Computed values

Calculations on Ti3AuH3 [Pm-3n] with DFT-r2SCAN yield a calculated band gap after complete H removal of 0.00 eV.